DFT results

a free-standing (001) film of 2 cation layers cut from polar orthorhombic (Pca21) Hf0.5Zr0.5O2 (polar axis c, Hf and Zr in alternate planes, with 2 × (O replaced by 2 F) on each face per 26 Å² cell, faces named by its polarization as cut) was studied in r2SCAN+rVV10 (remark: not checked against measurements; the film left that phase as it relaxed, and what it became depends on the search), where its excess stress per surface in the direction of the 5.04 Å cell edge (positive values tensile) equals -0.37 N/m, its excess stress per surface transverse to the 5.04 Å cell edge (positive values tensile) equals -1.48 N/m and its excess shear stress abs(σ12) per slab surface (axis 1 along the 5.04 Å lattice vector) equals 0.01 N/m. Within RPBE//r2SCAN+rVV10, the reaction benzotriazole → C6H5N3* (with its ring open) on bare ruthenium(0001) (1.01 nm² of surface per supercell) (remark: not checked against measurements) is found to have an energy of the adsorbed products relative to the separated reactants, with surface annealing of -1.43 eV.